First-principles data

Q: What does r2SCAN on HSE06 geometries give for the (Zr(Al)–O(N)) defect complex in wurtzite AlN (P6_3mc) (charge 0, spin 1, about Cs symmetry, nucleus: Al with 4 N at 1.84 to 1.90 Å, 3.26 Å from the atom with the most spin, mean of 2 alike) (remark: the ground state is unsure; the sign means little, as η is near 1)?
A: The ²⁷Al quadrupolar coupling constant is -2.48 MHz.